1. Pt₄SeS₇, sheet, strained +1% along both in-plane axes: r²SCAN harmonic mean of the directional hole effective masses 0.781 mₑ, energy relative to the unstrained structure 2.598 meV/atom, average in-plane stress (tensile positive) 1.171 N/m
2. ZnN₂H₄Se (space group P2₁, No. 4), in the unit cell of ZnN₂H₄Te: GGA-PBEsol (remark: doubtful) harmonic mean of the directional hole effective masses 0.547 mₑ
3. ZrS₂ (space group P2₁/c, No. 14), ε_biax = +0.8% in the (010) plane: GGA-PBEsol harmonic mean of the directional hole effective masses 0.448 mₑ, energy relative to the unstrained structure 0.477 meV/atom, half-trace of the in-plane stress tensor (compression negative) 0.714 GPa
4. TiSi₂O₆ (space group C2, No. 5), ε_biax = +1% in the (100) plane: r²SCAN harmonic mean of the directional hole effective masses 2.677 mₑ
5. CdZn₂S₃ (space group P3m1, No. 156), uniaxially strained by -3.6% along [11̄00], zero transverse strain: r²SCAN harmonic mean of the directional hole effective masses 0.586 mₑ, energy relative to the unstrained structure 10.04 meV/atom, stress along the uniaxial loading direction (positive for tension) -4.006 GPa
6. GeSiAs2O (space group Cc), on the lattice of GeSiSb2O: GGA-PBEsol harmonic mean of the directional hole effective masses 0.768 mₑ
7. NaYGe₂O₆ (space group P4/mmm, No. 123), 16 GPa: GGA-PBEsol (remark: doubtful) harmonic mean of the directional hole effective masses 1.840 mₑ
8. TiSn₃S₃Se₅ (space group P3m1, No. 156), ε_biax = -0.5% in the (0001) plane: r²SCAN (remark: doubtful: the k-points may have missed a band edge, or a crossing of bands) harmonic mean of the directional hole effective masses 0.430 mₑ
9. AlB3P4 (space group P-6m2): r2SCAN+rVV10 harmonic mean of the directional hole effective masses 0.575 mₑ
10. HfZrTi₂O₈ (space group Pm, No. 6), uniaxially strained by +3% along [010], zero transverse strain: GGA-PBEsol (remark: doubtful) harmonic mean of the directional hole effective masses 2.117 mₑ
11. Pb₄SSeTe₂ (space group Pmm2, No. 25), ε_biax = +1.6% in the (001) plane, all other strains zero: GGA-PBE harmonic mean of the directional hole effective masses 0.139 mₑ, energy relative to the unstrained structure 4.800 meV/atom, half-trace of the in-plane stress tensor (compression negative) 1.442 GPa
12. Mg₄GeSiO₈ (space group P3m1, No. 156), uniaxially strained by +1.6% along [0001], zero transverse strain: GLLB-SC harmonic mean of the directional hole effective masses 5.511 mₑ
13. YScSi₂O₇ (space group C2, No. 5), ε_biax = -0.8% in the (100) plane: GGA-PBEsol (remark: doubtful) harmonic mean of the directional hole effective masses 2.112 mₑ
14. BaSrZr₂O₆ (space group Pmm2, No. 25), +3% [001] uniaxial strain: GGA-PBEsol (remark: doubtful) harmonic mean of the directional hole effective masses 2.231 mₑ
15. Sb₄S₃Te₃, sheet, strained +1% along both in-plane axes: GGA-PBE (remark: doubtful) harmonic mean of the directional hole effective masses 0.417 mₑ
16. LaBi2O4Cl (space group P4/mmm), +1.5% shear strain between [110] and [001]: r²SCAN harmonic mean of the directional hole effective masses 1.045 mₑ, energy relative to the unstrained structure 0.162 meV/atom, shear stress component 0.198 GPa
17. PbAs₂S₄ (space group Pnma, No. 62), 4 GPa: GGA-PBE harmonic mean of the directional hole effective masses 0.637 mₑ
18. Sr₂HfZrO₆ (space group P4/mmm, No. 123): r²SCAN (remark: doubtful) harmonic mean of the directional hole effective masses 1.252 mₑ
19. CuC5N3H4S (space group P21), at 2 GPa: PBE+D3(BJ) (remark: doubtful) harmonic mean of the directional hole effective masses 1.440 mₑ
20. MgZn₇O₈ (space group R3m, No. 160), ε_biax = -0.5% in the (101̄0) plane: GGA-PBE harmonic mean of the directional hole effective masses 0.527 mₑ, energy relative to the unstrained structure 0.417 meV/atom, half-trace of the in-plane stress tensor (compression negative) -0.919 GPa
21. TlGeI3 (space group R3m): DFT-LDA (remark: doubtful: the gap is so narrow that the bands may be inverted) harmonic mean of the directional hole effective masses 0.054 mₑ
22. LuGa₂AlSe₆ (space group R3, No. 146): GGA-PBEsol harmonic mean of the directional hole effective masses 0.721 mₑ
23. Cs₂Pb₂Cl₃I₃ (space group Pmmm, No. 47): GGA-PBE harmonic mean of the directional hole effective masses 0.167 mₑ
24. Sc₅AlIn₂N₈ (space group P2, No. 3), ε_biax = -1.5% in the (001) plane: mBJ harmonic mean of the directional hole effective masses 0.884 mₑ